[r2SCAN] CdHg3S2Te2 (R3m): lattice constant a = 4.417 Å, lattice constant c = 43.37 Å